compound & symmetry & system & theory & remark & result \\
\hline
SiC & F-43m & N on Si's site at the C core of the 90° Shockley partial, Burgers vector 1/6⟨112⟩, line along ⟨110⟩, glide plane (111), core structure: glide set, with the double-period reconstruction, one defect per 12.3 Å of line & r²SCAN & this method missed its lab check in Si & dislocation binding energy for a Fermi level 0.52 eV above the valence band maximum, positive if attractive 3.42 eV; dislocation binding energy for a Fermi level 1.72 eV above the valence band maximum, positive if attractive 3.82 eV \\
GaAs & F-43m & Ge on As's site at the Ga core of the 30° Shockley partial, Burgers vector 1/6⟨112⟩, line along ⟨110⟩, glide plane (111), core structure: glide set, with its core atoms paired along the line, one defect per 16.0 Å of line & dielectric-dependent r2SCAN hybrid on r2SCAN geometries & the same calculation in r2SCAN missed its lab check in Si; only the best place tried, as it's hardly bound or is repelled; includes the potential of a charged line, which depends on the cell & defect–dislocation binding energy at midgap EF, q = +1 at the core and q = -1 in the bulk, positive for attraction 0.01 eV \\
Si & Fd-3m & Co on Si's site at the 30° Shockley partial, Burgers vector 1/6⟨112⟩, line along ⟨110⟩, glide plane (111), core structure: glide set, with its core atoms paired along the line, one defect per 15.4 Å of line & HSE06 on r2SCAN geometries & the same calculation in r2SCAN missed its lab check; for the charge and state that HSE06 prefers & dislocation binding energy for a Fermi level 0.16 eV above the valence band maximum, positive if attractive 0.62 eV; dislocation binding energy for a Fermi level 1.11 eV above the valence band maximum, positive if attractive 0.75 eV \\